DFT results

Q: What does r2SCAN+rVV10//rev-vdW-DF2 give for the elementary step SiH2N(C(CH3)(NCH3))(CH3)* → SiH2* + Me-amd* on the (10-11) surface of ruthenium (Me-amd: N,N'-dimethylacetamidinate) (remark: the same calculation in rev-vdW-DF2 missed its lab check)?
A: The ETS − EIS, with the adsorbed reactant as initial state is 0.56 eV.

Q: What does rev-vdW-DF2 give for cyclo[CCCCHCH(O)CH]* + * → cyclo[CCCCCH(O)CH]* + H* over Mo(110) (remark: this method missed its lab check)?
A: The ETS − EIS, with the adsorbed reactant as initial state is 0.77 eV.

Q: What does optB88-vdW//rev-vdW-DF2 give for breakdown of CCCCC already adsorbed on rhodium (211) into CCC* and C2* (remark: the same calculation in rev-vdW-DF2 missed its lab check)?
A: The ETS − EIS, with the adsorbed reactant as initial state is 0.84 eV.